At the r2SCAN+U level, LaCrP2O8 [P-3, no. 147] shows a B_0 of 72 GPa.
According to r2SCAN+rVV10, C12H14N6O [Cc] has an avg. Bader charge (C) of 0.39 e, an avg. Bader charge (H) of 0.09 e, an avg. Bader charge (O) of -1.14 e and an avg. Bader charge (N) of -0.80 e.
According to DFT (r2SCAN), ZnSbF5 [P21/c] has a principal component of the electric field gradient at the zinc site of 4.44 ×10²¹ V/m², a η_Q(Zn) of 0.50, a Zn quadrupolar coupling magnitude of 13.1 MHz, a highest nuclear quadrupole resonance frequency of zinc of 3.76 MHz, a principal component of the electric field gradient at the antimony site of -24.5 ×10²¹ V/m² and a η_Q(Sb) of 0.04.
At the DFT (r2SCAN) level, InAg2YO4 [P-3m1, no. 164] shows a bandgap (r2SCAN, SOC not included) of 1.17 eV.
At the r2SCAN+rVV10 level, Ca5BaAs4 [C2/m, no. 12] shows a density of states effective mass for electrons of 1.4 mₑ, an effective DOS N_c (T = 300 K) of 4.1e+19 cm^-3, an energy of the next conduction band above the lowest one of 0.11 eV, a hole eff. mass of 0.88 mₑ, a valence band DOS mass of 1.2 mₑ and a N_v at 300 K of 3.2e+19 cm^-3.
According to DFT (r2SCAN), AuLaCa [P-62m, no. 189] has a magnetic polarization J of 0.031 T and a spin polarization at the Fermi level of 13 %.
At the DFT (r2SCAN) level, KIF6 [R-3] shows a calculated bandgap of 4.22 eV.
According to DFT (r2SCAN), ZrPr2Se5 [Pnma, no. 62] has a principal component of the electric field gradient at the zirconium site of -4.57 ×10²¹ V/m², a η_Q(Zr) of 0.97, a Zr quadrupolar coupling magnitude of 19.4 MHz and a highest nuclear quadrupole resonance frequency of zirconium of 5.17 MHz.